Computed values

the study of adsorption in HSE06 (starting from r2SCAN's structures) run on RuIrF6 (R-3), (0001) surface, slab: large finished: H adsorption energy (HSE06) = -0.88 eV
the study of adsorption in HSE06 (starting from r2SCAN's structures) run on trigonal V3AuB5 (0001) (P-3m1) finished: H adsorption energy (HSE06) = 0.24 eV, CO adsorption energy (HSE06) = -0.42 eV, HSE06 adsorption energy difference E_ads(H) − E_ads(CO) = 0.66 eV
the study of adsorption in HSE06 (starting from r2SCAN's structures) run on Hf3TaSi6As2 (P-1), (001) surface finished: H adsorption energy (HSE06) = -0.12 eV, OH adsorption energy (HSE06) = 0.56 eV, HSE06 adsorption energy difference E_ads(H) − E_ads(OH) = -0.68 eV
the study of adsorption in HSE06 (starting from r2SCAN's structures) run on Hf3NbSi4As4 (C2/m), (001) surface finished: H adsorption energy (HSE06) = -0.44 eV, OH adsorption energy (HSE06) = 0.22 eV, HSE06 adsorption energy difference E_ads(H) − E_ads(OH) = -0.66 eV
the study of adsorption in HSE06 (starting from r2SCAN's structures) run on trigonal Hf3Nb6C8 (11-22) (P-31m) finished: H adsorption energy (HSE06) = -0.65 eV, N adsorption energy (HSE06) = -1.66 eV, HSE06 adsorption energy difference ΔE_H* − ΔE_N* = 1.01 eV
the study of adsorption in HSE06 (starting from r2SCAN's structures) run on rhombohedral ordered Zr0.5Ti0.5C (10-14) (R-3m) finished: H adsorption energy (HSE06) = -0.81 eV, N adsorption energy (HSE06) = -0.38 eV, HSE06 adsorption energy difference ΔE_H* − ΔE_N* = -0.44 eV
the study of adsorption in HSE06 (starting from r2SCAN's structures) run on triclinic Hf10TaNbSi20As4 (1 0 0) (P-1) finished: H adsorption energy (HSE06) = -0.33 eV, OH adsorption energy (HSE06) = 0.17 eV, HSE06 adsorption energy difference E_ads(H) − E_ads(OH) = -0.50 eV
the study of adsorption in HSE06 (starting from r2SCAN's structures) run on hexagonal Zr5RuSb3 (10-10) (P63/mcm) finished: H adsorption energy (HSE06) = -0.99 eV
the study of adsorption in HSE06 (starting from r2SCAN's structures) run on orthorhombic Ta2Ru8Al7Ge (0 0 1) (Amm2) finished: H adsorption energy (HSE06) = -0.56 eV
the study of adsorption in HSE06 (starting from r2SCAN's structures) run on NiSn3 (Cmce), (100) surface finished: H adsorption energy (HSE06) = 0.31 eV
the study of adsorption in HSE06 (starting from r2SCAN's structures) run on Ag2O3 (Fdd2), (110) surface finished: H adsorption energy (HSE06) = -3.40 eV
the study of adsorption in HSE06 (starting from r2SCAN's structures) run on hexagonal Ni3In2Sb (0001) (P-6m2) finished: H adsorption energy (HSE06) = -1.03 eV, S adsorption energy (HSE06) = -1.96 eV, HSE06 adsorption energy difference ΔE_H* − ΔE_S* = 0.93 eV